Simulation summary

PBE+D3(BJ) run on rhombohedral MgAl2S4 [R-3m], two-dimensional structure, layer count 1 finished: cleavage energy = 0.3 J/m²
PBE run on TaRe [Cmmm], neutral Re-on-Ta antisite, 32-atom cell finished: density of states within about 0.4 eV of the Fermi level = 0.563 states/eV per atom